| formula | symmetry | system | functional | remark | result |
|---|---|---|---|---|---|
| BaScIrO6 | P312 | neutral Sc interstitial, 27-atom cell | r2SCAN | - | near-Fermi-level density of states (DOS, window half-width ≈ 0.4 eV) 0.098 states/eV per atom; spin polarization near the Fermi level 12.68 %; net spin magnetic moment per cell 9 μB; largest local magnetic moment (spin contribution) 1.372 μB |
| tetragonal Ru6NbTa2Ti3 | P4mm, No. 99 | neutral Ru-on-Ti antisite defect (site 3 of 3), 24-atom cell | HSE06 | - | near-Fermi-level density of states (DOS, window half-width ≈ 0.4 eV) 0.523 states/eV per atom |
| RuMn3S6 | R-3 | neutral Mn vacancy (site 1 of 2), 30-atom cell | r2SCAN | not the ground state; doubtful | near-Fermi-level density of states (DOS, window half-width ≈ 0.4 eV) 0.403 states/eV per atom; spin polarization near the Fermi level 77.77 %; net spin magnetic moment per cell 26 μB; largest local magnetic moment (spin contribution) 4.007 μB |
| tetragonal Sn2InCu | P4/mmm, No. 123 | neutral Sn-on-Cu antisite defect, 32-atom cell | PBEsol | - | near-Fermi-level density of states (DOS, window half-width ≈ 0.4 eV) 0.435 states/eV per atom |
| orthorhombic Zr3YN4 | Cmmm, No. 65 | neutral interstitial H atom, 32-atom cell | r2SCAN | - | near-Fermi-level density of states (DOS, window half-width ≈ 0.4 eV) 0.274 states/eV per atom |
| orthorhombic Co3RuSr2Ge4 | C222, No. 21 | substitutional Fe on the Co site (site 2 of 3), 1 in 9 | r2SCAN | - | near-Fermi-level density of states (DOS, window half-width ≈ 0.4 eV) 0.541 states/eV per atom |
| hexagonal IrMo3Zr2 | P63/mmc, No. 194 | - | r2SCAN | - | near-Fermi-level density of states (DOS, window half-width ≈ 0.4 eV) 0.767 states/eV per atom |
| tetragonal Ag3AuSc2 | P4mm, No. 99 | substitutional Ga on the Au site, 1 in 4 | HSE06 | - | near-Fermi-level density of states (DOS, window half-width ≈ 0.4 eV) 0.232 states/eV per atom |
| orthorhombic ordered Ba0.5Sr0.5AgAs0.5Sb0.5 | Imm2, No. 44 | - | optB88-vdW | - | near-Fermi-level density of states (DOS, window half-width ≈ 0.4 eV) 0.081 states/eV per atom |
| Nb2V3Rh | P63/mmc | - | rev-vdW-DF2 | - | near-Fermi-level density of states (DOS, window half-width ≈ 0.4 eV) 1.108 states/eV per atom |
| orthorhombic NiNbSi | Imma, No. 74 | neutral Ni vacancy, 36-atom cell | BEEF-vdW | - | near-Fermi-level density of states (DOS, window half-width ≈ 0.4 eV) 0.695 states/eV per atom |
| trigonal tantalum disilicide (TaSi2) | P3212, No. 153 | substitutional Cu on the Ta site, 1 in 9 | LDA | - | near-Fermi-level density of states (DOS, window half-width ≈ 0.4 eV) 0.292 states/eV per atom |